r²SCAN run on tetragonal NiAu4Cu2 (#139), neutral Ni vacancy (VNi), supercell of 28 atoms finished: average outward displacement of the defect's nearest neighbors = -0.019 angstrom, maximum host-atom displacement Δr_max = 0.056 angstrom
r²SCAN run on Pd2AuZn6 (P-62m), neutral Pd vacancy, 27-atom cell finished: average outward displacement of the defect's nearest neighbors = -0.075 angstrom, maximum host-atom displacement Δr_max = 0.225 angstrom
r²SCAN run on WPd12Sn3 (P4/mmm), neutral Pd vacancy (site 5 of 5), 32-atom cell finished: average outward displacement of the defect's nearest neighbors = -0.032 angstrom, maximum host-atom displacement Δr_max = 0.071 angstrom
r²SCAN run on tetragonal HfPt9Zn2 (#123), neutral Pt vacancy (VPt) (site 4 of 4), supercell of 24 atoms finished: average outward displacement of the defect's nearest neighbors = -0.034 angstrom, maximum host-atom displacement Δr_max = 0.083 angstrom
r²SCAN run on CsAgSe4 (P212121), neutral Se vacancy (next to 1 Ag and 1 Se), 24-atom cell finished: average outward displacement of the defect's nearest neighbors = 0.377 angstrom, maximum host-atom displacement Δr_max = 0.767 angstrom
r²SCAN run on PtPd2Cu9 (P4/mmm), neutral Cu vacancy (site 2 of 4), 48-atom cell finished: average outward displacement of the defect's nearest neighbors = -0.020 angstrom, maximum host-atom displacement Δr_max = 0.070 angstrom
r²SCAN run on Ga6P3As2Sb (Pm), neutral Ga vacancy (site 1 of 6), 24-atom cell finished: average outward displacement of the defect's nearest neighbors = -0.141 angstrom, maximum host-atom displacement Δr_max = 0.201 angstrom
r²SCAN run on rhombohedral Ca3Lu4O9 (#146), neutral Lu vacancy (VLu) (site 4 of 4), supercell of 32 atoms finished: average outward displacement of the defect's nearest neighbors = 0.152 angstrom, maximum host-atom displacement Δr_max = 0.451 angstrom
r²SCAN run on triclinic Sn2Si5C2Ge5 (#1), neutral Ge-on-Si antisite (GeSi) (site 3 of 5), supercell of 28 atoms finished: average outward displacement of the defect's nearest neighbors = 0.063 angstrom, maximum host-atom displacement Δr_max = 0.063 angstrom
r²SCAN run on orthorhombic SrAl2S4 (#66), neutral Al vacancy (VAl), supercell of 28 atoms finished: average outward displacement of the defect's nearest neighbors = -0.134 angstrom, maximum host-atom displacement Δr_max = 0.654 angstrom
r²SCAN run on monoclinic Mg3Hf2TaN6 (#12), neutral Mg vacancy (VMg) (site 2 of 2), supercell of 36 atoms finished: average outward displacement of the defect's nearest neighbors = 0.092 angstrom, maximum host-atom displacement Δr_max = 0.126 angstrom
r²SCAN run on tetragonal Y5AgCu2 (#140), neutral Cu-on-Y antisite (CuY) (12-fold site), supercell of 32 atoms finished: average outward displacement of the defect's nearest neighbors = -0.128 angstrom, maximum host-atom displacement Δr_max = 0.579 angstrom
r²SCAN run on tetragonal TiMoN (#129), neutral Ti vacancy (VTi), supercell of 24 atoms finished: average outward displacement of the defect's nearest neighbors = 0.066 angstrom, maximum host-atom displacement Δr_max = 0.122 angstrom
r²SCAN run on In3AlN4 (Pc), neutral N vacancy (site 3 of 4), 32-atom cell finished: average outward displacement of the defect's nearest neighbors = 0.009 angstrom, maximum host-atom displacement Δr_max = 0.312 angstrom
r²SCAN run on rhombohedral KNa2ScI6 (#146), neutral I vacancy (VI) (site 2 of 2), supercell of 30 atoms finished: average outward displacement of the defect's nearest neighbors = 0.212 angstrom, maximum host-atom displacement Δr_max = 0.617 angstrom
r²SCAN run on hexagonal BaCdOPo (#186), neutral Po vacancy (VPo), supercell of 32 atoms finished: average outward displacement of the defect's nearest neighbors = -0.612 angstrom, maximum host-atom displacement Δr_max = 0.650 angstrom
r²SCAN run on monoclinic SnZnO2 (#6), neutral Sn-on-Zn antisite (SnZn) (site 1 of 2), supercell of 32 atoms finished: average outward displacement of the defect's nearest neighbors = 0.032 angstrom, maximum host-atom displacement Δr_max = 0.310 angstrom
r²SCAN run on tetragonal BaCaMg (#107), neutral Ca vacancy (VCa), supercell of 27 atoms finished: average outward displacement of the defect's nearest neighbors = -0.618 angstrom, maximum host-atom displacement Δr_max = 0.621 angstrom
r²SCAN run on triclinic Nb4Ru (#2), neutral Nb vacancy (VNb) (next to 12 Nb and 2 Ru), supercell of 35 atoms finished: average outward displacement of the defect's nearest neighbors = -0.033 angstrom, maximum host-atom displacement Δr_max = 0.179 angstrom
r²SCAN run on tetragonal Ti2SiAs3 (#115), neutral As-on-Si antisite (AsSi), supercell of 48 atoms finished: average outward displacement of the defect's nearest neighbors = 0.036 angstrom, maximum host-atom displacement Δr_max = 0.067 angstrom
r²SCAN run on orthorhombic ScGaAl2N4 (#65), neutral Sc vacancy (VSc), supercell of 32 atoms finished: average outward displacement of the defect's nearest neighbors = 0.033 angstrom, maximum host-atom displacement Δr_max = 0.108 angstrom
r²SCAN run on orthorhombic V6WMo (#38), neutral Mo vacancy (Vac_Mo), supercell of 32 atoms finished: average outward displacement of the defect's nearest neighbors = -0.098 angstrom, maximum host-atom displacement Δr_max = 0.140 angstrom
r²SCAN run on orthorhombic Sc4In2AlN7 (#44), neutral N vacancy (VN) (site 4 of 7), supercell of 28 atoms finished: average outward displacement of the defect's nearest neighbors = 0.036 angstrom, maximum host-atom displacement Δr_max = 0.111 angstrom
r²SCAN run on tetragonal Zr3Pd2In (#123), neutral Pd vacancy (VPd), supercell of 24 atoms finished: average outward displacement of the defect's nearest neighbors = -0.028 angstrom, maximum host-atom displacement Δr_max = 0.155 angstrom
r²SCAN run on tetragonal HfZrTi2N4 (#123), neutral Hf vacancy (VHf), supercell of 32 atoms finished: average outward displacement of the defect's nearest neighbors = 0.037 angstrom, maximum host-atom displacement Δr_max = 0.164 angstrom
r2SCAN+D3(BJ) run on monoclinic Sn2Se3Te (#6), neutral Te-on-Sn antisite (TeSn) (next to 5 Se and 1 Te), supercell of 24 atoms finished: average outward displacement of the defect's nearest neighbors = 0.084 angstrom, maximum host-atom displacement Δr_max = 0.176 angstrom
r²SCAN run on SnGe7 (C2/m), neutral Ge vacancy (site 5 of 5), 32-atom cell (remark: doubtful: a label or description may not fit the structure that was computed) finished: average outward displacement of the defect's nearest neighbors = -0.598 angstrom, maximum host-atom displacement Δr_max = 2.240 angstrom
r²SCAN run on tetragonal Pd3Ni3GeSi5 (#99), neutral Pd vacancy (VPd) (next to 1 Ge and 5 Si), supercell of 48 atoms finished: average outward displacement of the defect's nearest neighbors = -0.122 angstrom, maximum host-atom displacement Δr_max = 0.196 angstrom
r2SCAN+rVV10 run on Mo3Re2S7Te3 (Cm), neutral S vacancy (site 4 of 7), 30-atom cell finished: average outward displacement of the defect's nearest neighbors = 0.314 angstrom, maximum host-atom displacement Δr_max = 1.986 angstrom
r²SCAN run on Hf2NbVN4 (Cm), neutral N vacancy (next to 4 Hf, 1 Nb and 1 V), 32-atom cell finished: average outward displacement of the defect's nearest neighbors = -0.009 angstrom, maximum host-atom displacement Δr_max = 0.055 angstrom
PBEsol run on Ba2OFAt (C2/m), neutral Ba vacancy (5-fold site), 30-atom cell finished: average outward displacement of the defect's nearest neighbors = 0.306 angstrom, maximum host-atom displacement Δr_max = 0.603 angstrom
r²SCAN run on tetragonal La5Ga2Sn (#140), neutral Sn-on-La antisite (SnLa) (6-fold site), supercell of 32 atoms finished: average outward displacement of the defect's nearest neighbors = 0.075 angstrom, maximum host-atom displacement Δr_max = 0.741 angstrom